HSE06 on r2SCAN geometries predicts that an In atom (bonded to 5 O; 3.89 Å from the defect) at an O vacancy holding two H (charge 0; as two H on metals; the missing O was bonded to 1 In, 2 Ga and 1 Zn; nearest metals Ga at 1.7 Å, Zn at 1.8 Å, In at 2.2 Å, Ga at 3.1 Å and In at 3.7 Å) in amorphous mixed oxide of indium, gallium and zinc in the atomic proportions 2:1:1 (remark: such values missed their lab check, which had only other elements; a learned potential made the glass) has a QCC C_Q for In-115 of -203 MHz.